First-principles data

We ran DFT (r2SCAN) on Zr4N3 in I4/mmm and found that its 4d-projected local density of states at the Fermi level per eV per zirconium atom is 0.70 and its 2p-projected local density of states at the Fermi level per eV per nitrogen atom is 0.11.